Simulation summary

crystal	symmetry	theory	B$_{0}$ [GPa]
Ta$_{2}$Co$_{5}$NiAl$_{4}$	I4/mmm, #139	DFT-PBEsol	207
Au$_{3}$In$_{4}$Sb$_{2}$	Immm, #71	PET-OMat-S (machine-learned potential)	55